{"compound": "Bi4La3LuO4S8", "space_group": "I4mm", "method": "mBEEF", "remark": "doubtful: it includes the strain energy of another functional's geometry", "energy of mixing from LuOBiS2 and LaOBiS2 in the P4/nmm structure [meV/atom]": 4.981}